DFT results

C7H6N2S8 in C2 | DFT (r2SCAN) (remark: doubtful: it includes the strain energy of another functional's geometry) | energy of formation: 0.17 eV/atom